Q: What does r2SCAN give for orthorhombic TiY2O5?
A: The bulk elastic modulus is 148 GPa.

Q: What does r2SCAN give for Na2HgSiTe4 (space group I-4)?
A: The net magnetization is 0.00 μB per atom.

Task: estimate the r2SCAN result for Ga4Ti6N (space group C2221, #20).
Answer: formation energy from the elements -0.71 eV/atom

Task: estimate the r2SCAN result for NbTi2O6 (space group P42/mnm, #136).
Answer: density ρ 4.81 g cm⁻³, energy relative to competing phases 11 meV per atom, cohesive energy per atom 6.79 eV/atom and density of states at the Fermi energy 0.33 per eV per atom